DFT results

According to HISS, the Fe-Pd-Al compound Fe2PdAl3 [P-3m1] (remark: doubtful: the cells may be in different spin or electronic states, so their differences needn't come from the stated change) has an energy of mixing ΔE_mix (reference states: FeAl and PdAl, both in space group Pm-3m) of 210.5 meV/atom.